Calculated properties

According to PBEsol, the Pt2NiAgAl6 (11-20) surface [P3m1] (6.3 Å film) has a vacuum work function of 4.72 eV. At the DD-PBE0 level, substitutional Sb on the Bi site (Sb_Bi) in Ca2BiAsO6 [Cmc21] (1 in 4) shows a calculated largest Eg near the Fermi energy of 5.146 eV and a calculated ε(lowest unoccupied) − ε(highest occupied) of 5.146 eV. At the LDA level, the neutral Mo vacancy (Vac_Mo) (site 1 of 2) in Mo2VSnS8 [P3m1] (36-atom cell) shows a mean density of states in a window of roughly ±0.4 eV centred on EF of 0.303 states/eV per atom, a spin polarisation of the electronic states near the Fermi level of -7.51 %, a net μ_spin per cell of 1.703 μ_B and a maximum local spin moment of 0.527 μ_B. At the PBEsol level, the neutral Ta vacancy (V_Ta) in TaGe2 [P3212] (27-atom cell) shows a mean density of states in a window of roughly ±0.4 eV centred on EF of 0.331 states/eV per atom. At the SG4 level, the neutral Ge vacancy (V_Ge) in LaZnRhGe2 [I-4m2] (25-atom cell, from the pure elements) (remark: doubtful: it includes the strain energy of another functional's geometry) shows an E_form of 1.93 eV. According to PBEsol, GdCu4In [F-43m] has a reflectance R at λ = 589 nm of 69.61 %, a n(589 nm) of 3.536, an extinction coefficient at 589 nm of 5.095, a n(193 nm) of 0.850 and an extinction coefficient at 193 nm of 2.019. According to PBEsol, the CoAuCuSn3 (10-10) surface [P-3m1] (10.6 Å film) has a calculated Eg of 0.00 eV. At the r2SCAN level, the Ga5PAs4 (100) surface [Imm2] (4.0 Å film) shows an average distance from each atom to its closest neighbor of 2.354 Å, a separation of the film's two opposite outermost atomic planes of 2.609 Å and a minimum distance between any two atoms of 2.282 Å. According to r2SCAN, substitutional Ru on the Ge site (Ru_Ge) in Mg2GeO4 [I41/amd] (1 in 4) (remark: doubtful) has a calculated largest Eg near the Fermi energy of 2.132 eV. In the lab, Mg2GeO4 (spinel, Fd-3m) shows an optical gap of 5.1 eV (film, spectroscopic ellipsometry). At the HSE06 level, a neutral Hg antisite on the Te site (Hg_Te) (next to 3 Cd and 1 Hg) in CdHgSeTe [P3m1] (32-atom cell) shows a calculated largest Eg near the Fermi energy of 0.402 eV and a calculated ε(lowest unoccupied) − ε(highest occupied) of 0.402 eV. At the r2SCAN level, the AgInGeO4 (100) surface [I-4] (8.1 Å film) shows an average distance from each atom to its closest neighbor of 1.859 Å, a separation of the film's two opposite outermost atomic planes of 7.525 Å and a minimum distance between any two atoms of 1.694 Å. At the r2SCAN level, substitutional Te on the As site (Te_As) in BaMn2PAs [I4mm] (1 in 5) shows a unit cell dimension a of 4.211 Å, a lattice constant c of 13.20 Å, a mean dopant-site bond length (CN = 4) of 2.792 Å and a per-atom volume change ΔV/V0 of 18.14 %. According to r2SCAN, the neutral Ag vacancy (V_Ag) (next to 3 Ag, 8 Ca and 3 Rh) in Ca4RhAg3 [R-3m] (32-atom cell) has a mean density of states in a window of roughly ±0.4 eV centred on EF of 0.488 states/eV per atom. At the PET-OMat-S (machine-learned potential) level, BeAg2SnS4 [I-4] shows a B0 of 60 GPa. At the r2SCAN level, the neutral Cu vacancy (V_Cu) (site 2 of 4) in PtPd2Cu9 [P4/mmm] (48-atom cell) shows a mean outward displacement of first-shell atoms from the defect site of -0.020 Å and a maximum host-atom displacement of 0.070 Å. At the r2SCAN level, Cr6GaAs [Pm-3] shows a mean density of states in a window of roughly ±0.4 eV centred on EF of 0.725 states/eV per atom. At the HISS level, the (010) surface of V2CuGa [P21/m] (7.8 Å film) shows a mean density of states in a window of roughly ±0.2 eV centred on EF of 0.461 states/eV per atom. At the r²SCAN+SOC level, substitutional Sb on the Sn site (Sb_Sn) (next to 4 Sn and 2 Te) in Sn3Te [P4/mmm] (1 in 24) shows a mean density of states in a window of roughly ±0.4 eV centred on EF of 0.421 states/eV per atom. At the r2SCAN level, the Ni3GeSi (11-20) surface [P-6m2] (5.7 Å film) shows a surface energy σ of 1.70 J m-2. At the PBEsol level, the CoNbGe2 (100) surface [P4/nmm] (3.7 Å film) shows a vacuum work function of 4.38 eV. According to HSE06, the (001) surface of ScGaO3 [C2/c] (10.6 Å film) has a surface energy σ of 1.36 J m-2. According to HSE06, the (100) surface of KNaNbOF5 [P4/nmm] (6.0 Å film) has an E_vac − E_VBM of 9.36 eV. According to r2SCAN, the ZrPtGe (001) surface [Pnma] (7.7 Å film) has a surface energy σ of 2.15 J m-2. According to PET-OMat-S (machine-learned potential), the Pt3Ag2 (10-11) surface [R-3m] (7.2 Å film) has a surface energy σ of 1.46 J m-2. According to BEEF-vdW, the Ti6Al2C (111) surface [Fm-3m] (4.7 Å film) has a calculated Eg of 0.00 eV. At the r²SCANh level, Eu2SiS4 [P21/m] shows a calculated largest Eg near the Fermi energy of 1.393 eV, a calculated ε(lowest unoccupied) − ε(highest occupied) of 1.393 eV and a maximum local spin moment of 6.949 μ_B. At the PBEsol level, the HfZrCN (100) surface [I-4m2] (11.5 Å film) (remark: doubtful) shows a mean density of states in a window of roughly ±0.2 eV centred on EF of 0.213 states/eV per atom. According to PBEsol, ZnBi2O6 [P-31m] has an elastic stiffness constant C33 of 124.8 GPa, an elastic stiffness constant C44 of 36.01 GPa, a Poisson's ratio (Voigt–Reuss–Hill average) of 0.357, a polycrystalline longitudinal sound velocity of 4.438 km/s, a transverse elastic wave velocity in the polycrystal of 2.094 km/s and a Debye temperature from elastic constants of 300.1 K. At the HSE06 level, BaAlSnH [P3m1] shows a calculated Eg of 1.06 eV. According to PBEsol, In4AlGa7P6As6 [P1] has an atomic volume of 23.1 Å³ per atom. At the PBEsol+SOC level, the CeGaO3 (001) surface [Pnma] (8.1 Å film) shows a vacuum work function of 3.39 eV. At the PET-OMat-S (machine-learned potential) level, substitutional Ge on the Al site (Ge_Al) in Sc9ZrAl2 [P4/mmm] (1 in 4) shows a substitutional energy of -0.64 eV.